We ran r2SCAN meta-GGA on the 119Sn Mössbauer spectrum of Co1 Sn2 Y1 (space group Immm) and found that its average isomer shift relative to CaSnO3 or SnO2 is 1.86 mm/s.